DFT results

Q: What does rev-vdW-DF2 give for PSeF$_3$ in Pmn2$_1$ (at 8 gigapascals)?
A: The harmonic average of the effective mass of holes over crystal directions is 1.047 m₀.

Task: estimate the r2SCAN result for Pb$_2$Mg$_6$Se$_7$S in Cm.
Answer: harmonic average of the effective mass of holes over crystal directions 0.516 m₀

Q: What does PBEsol give for BaHfSb$_2$O$_8$ in C2/m (+1.5% biaxial strain parallel to (001), zero out-of-plane strain) (remark: doubtful)?
A: The harmonic average of the effective mass of holes over crystal directions is 3.519 m₀.

Q: What does LDA give for calcium zinc oxide (Ca$_2$ZnO$_3$) in P$\bar{3}$m1?
A: The harmonic average of the effective mass of holes over crystal directions is 0.888 m₀.

Q: What does r2SCAN give for Be$_2$Zn$_3$S$_3$Te$_2$ in R3m (under +5.4% shear between [0001] and [1$\bar{1}$00])?
A: The harmonic average of the effective mass of holes over crystal directions is 0.338 m₀, the strain energy E$_s$ is 5.572 meV per atom and the shear stress is 1.578 GPa.

Q: What does PBEsol give for gallium aluminum nitride (GaAl$_2$N$_3$) in Imm2 (remark: doubtful)?
A: The harmonic average of the effective mass of holes over crystal directions is 0.574 m₀.

Q: What does PBEsol+D3(BJ) give for ZnInGaSe$_3$Te in P1?
A: The harmonic average of the effective mass of holes over crystal directions is 0.275 m₀.

Q: What does rSCAN give for yttrium manganese sulfide (Y$_2$MnS$_4$) in Fd$\bar{3}$m (ε_[001] = +1%, uniaxial)?
A: The harmonic average of the effective mass of holes over crystal directions is 0.516 m₀ and the largest single-site spin moment (m$_{max}$) is 4.368 Bohr magnetons.

Q: What does PBEsol+D3 give for C$_3$HClTe$_3$ in P2$_1$/c?
A: The harmonic average of the effective mass of holes over crystal directions is 1.259 m₀.

Q: What does r2SCAN give for Cs$_2$PdF$_3$Br in Amm2 (remark: doubtful)?
A: The harmonic average of the effective mass of holes over crystal directions is 3.749 m₀.

Task: estimate the PBEsol result for Cd2BiSbO6 in R-3.
Answer: harmonic average of the effective mass of holes over crystal directions 1.071 m₀ and median energy of optical transitions 5.933 eV

Task: estimate the LDA result for magnesium zinc selenide (Mg$_4$ZnSe$_5$) in R$\bar{3}$m.
Answer: harmonic average of the effective mass of holes over crystal directions 0.599 m₀

Task: estimate the TASK result for potassium yttrium sulfide (KYS$_2$) in R$\bar{3}$m.
Answer: harmonic average of the effective mass of holes over crystal directions 0.668 m₀

Q: What does HSE06+D3 give for C$_5$H$_5$FAtN in P2$_1$/m (remark: doubtful)?
A: The harmonic average of the effective mass of holes over crystal directions is 2.067 m₀.

Task: estimate the r²SCAN+rVV10 result for lead manganese fluoride (PbMn$_2$F$_6$) in P$\bar{3}$1m (remark: doubtful).
Answer: harmonic average of the effective mass of holes over crystal directions 3.087 m₀

Q: What does TM give for MgHgGe2P4 in I-4?
A: The harmonic average of the effective mass of holes over crystal directions is 0.287 m₀.

Task: estimate the LDA result for AlNF in C2/m (at the lattice parameters of InNF).
Answer: harmonic average of the effective mass of holes over crystal directions 0.512 m₀

Task: estimate the r²SCAN+rVV10 result for Ga$_2$B$_2$N$_3$As in Imm2 (at the lattice parameters of Al$_2$B$_2$N$_3$As).
Answer: harmonic average of the effective mass of holes over crystal directions 0.550 m₀

Q: What does rVV10 give for sodium lithium niobium sulfide (NaLiNb$_2$S$_4$) in P$\bar{3}$m1?
A: The harmonic average of the effective mass of holes over crystal directions is 0.632 m₀, the VRH shear modulus G is 52.31 GPa, the VRH Young's modulus is 128.7 GPa, the elastic stiffness coefficient c$_{11}$ is 172.1 GPa and the elastic stiffness coefficient c$_{12}$ is 49.59 GPa.

Task: estimate the GLLB-SC result for Si$_2$H$_4$O$_2$SSe in Pc.
Answer: harmonic average of the effective mass of holes over crystal directions 2.993 m₀

Q: What does PBEsol give for tantalum tin oxide (Ta$_2$SnO$_6$) in C2/m?
A: The harmonic average of the effective mass of holes over crystal directions is 1.698 m₀.

Q: What does r2SCAN give for MgAlGaHfO$_6$ in R3 (remark: doubtful)?
A: The harmonic average of the effective mass of holes over crystal directions is 2.756 m₀.

Q: What does r²SCAN+D3(BJ) give for C$_2$H$_7$N$_3$O$_2$ in P$\bar{1}$ (at 3 gigapascals) (remark: doubtful: two programs disagree under rVV10)?
A: The harmonic average of the effective mass of holes over crystal directions is 2.777 m₀.

Q: What does r2SCAN give for CsK$_3$Cl$_8$F$_4$ in I4/mmm (remark: doubtful)?
A: The harmonic average of the effective mass of holes over crystal directions is 2.310 m₀.